- O-precovered Ru(0001) (θ = 0.25 ML, hcp hollows, 2×2 structure), inhibitor layer of butanethiol (bound by BuSH → C4H9S* + ½ H2), 1.76 nm² supercell, coverage of 0.6 molecules/nm²: r2SCAN+rVV10 mean d_S-Ru at the adsorbate-surface interface 2.45 Å, mean qB of the largest adsorbed fragment of each molecule -0.12 e, dipole moment change per cell with respect to the uninhibited surface (positive end outward = positive) 0.59 e Å